Simulation summary

## Rb2LaBiS4 (P2/m), at 1 GPa
TASK results
hole eff. mass (directional harmonic avg.): 0.777 mₑ